Computed values

An interstitial arsenic atom in cubic GaP (using elemental reference phases for the atomic chemical potentials) was studied in rev-vdW-DF2 with HSE06 band edges (remark: a lower state may be missing; not checked against measurements), where its defect formation enthalpy with the Fermi energy at midgap equals 4.02 eV and its equilibrium charge state for a mid-gap Fermi level equals 0.00 e.
Antimony substituting for silicon in β-Si3N4 (using elemental reference phases for the atomic chemical potentials) was studied in HSE06 (remark: not checked against measurements), where its defect formation enthalpy with the Fermi energy at midgap equals 6.76 eV, its equilibrium charge state for a mid-gap Fermi level equals 1 e, its charge-state +1 formation energy (EF at the VB maximum) equals 3.88 eV, its charge-state -1 formation energy (EF at the VB maximum) equals 9.69 eV and its charge-state -3 formation energy (EF at the VB maximum) equals 19.80 eV.
An interstitial hydrogen atom in Dy2O3 (Ia-3, cubic) (using elemental reference phases for the atomic chemical potentials) was studied in HSE06 (remark: a lower state may be missing; the guest's 4f shell is frozen; not checked against measurements), where its defect formation enthalpy with the Fermi energy at midgap equals 0.00 eV, its equilibrium charge state for a mid-gap Fermi level equals 1 e and its charge-state +1 formation energy (EF at the VB maximum) equals -2.73 eV.
Within HSE06, nitrogen substituting for phosphorus in zinc-blende InP (F-43m, cubic) (using elemental reference phases for the atomic chemical potentials) (remark: not checked against measurements) is found to have a defect formation enthalpy with the Fermi energy at midgap of 1.69 eV, an equilibrium charge state for a mid-gap Fermi level of 0.00 e and a charge-state 0 formation energy (EF at the VB maximum) of 1.69 eV.
Cadmium substituting for gallium in hexagonal GaN (using elemental reference phases for the atomic chemical potentials) was studied in r2SCAN with HSE06 band edges (remark: not checked against measurements), where its defect formation enthalpy with the Fermi energy at midgap equals 3.30 eV and its equilibrium charge state for a mid-gap Fermi level equals -1 e.
Zr on B's site in cubic BAs (F-43m) (with the pure elements as reservoirs) was studied in rev-vdW-DF2 with HSE06 band edges (remark: not checked against measurements), where its defect formation enthalpy with the Fermi energy at midgap equals 3.72 eV and its equilibrium charge state for a mid-gap Fermi level equals 1 e.
Zirconium substituting for hafnium in monoclinic HfO2 (P21/c, monoclinic) (using elemental reference phases for the atomic chemical potentials) was studied in r2SCAN with HSE06 band edges (remark: not checked against measurements), where its defect formation enthalpy with the Fermi energy at midgap equals 0.17 eV and its equilibrium charge state for a mid-gap Fermi level equals 0.00 e.
Within r2SCAN+rVV10 with HSE06 band edges, Ge on Mo's site in 3R-MoS2 (R3m) (with the pure elements as reservoirs) (remark: not checked against measurements) is found to have a defect formation enthalpy with the Fermi energy at midgap of 5.10 eV and an equilibrium charge state for a mid-gap Fermi level of -1 e.
Gallium substituting for beryllium in wurtzite BeO (P63mc, hexagonal) (using elemental reference phases for the atomic chemical potentials) was studied in rev-vdW-DF2 with HSE06 band edges (remark: not checked against measurements), where its defect formation enthalpy with the Fermi energy at midgap equals 4.66 eV and its equilibrium charge state for a mid-gap Fermi level equals 1 e.
An interstitial carbon atom in alpha-quartz GeO2 (using elemental reference phases for the atomic chemical potentials) was studied in r2SCAN with HSE06 band edges (remark: a lower state may be missing; not checked against measurements), where its defect formation enthalpy with the Fermi energy at midgap equals 3.21 eV and its equilibrium charge state for a mid-gap Fermi level equals 0.00 e.
W on B's site in h-BN (P63/mmc) (with the pure elements as reservoirs) was studied in r2SCAN+rVV10 with HSE06 band edges (remark: not converged with the cell's size; not checked against measurements), where its defect formation enthalpy with the Fermi energy at midgap equals 7.62 eV and its equilibrium charge state for a mid-gap Fermi level equals 1 e.
Boron substituting for tungsten in 2H-WS2 (P63/mmc, hexagonal) (using elemental reference phases for the atomic chemical potentials) was studied in HSE06 (remark: a hybrid suits this metal reservoir poorly; not checked against measurements), where its defect formation enthalpy with the Fermi energy at midgap equals 5.20 eV, its equilibrium charge state for a mid-gap Fermi level equals -1 e, its charge-state 0 formation energy (EF at the VB maximum) equals 5.65 eV, its charge-state -1 formation energy (EF at the VB maximum) equals 5.99 eV and its charge-state -2 formation energy (EF at the VB maximum) equals 7.12 eV.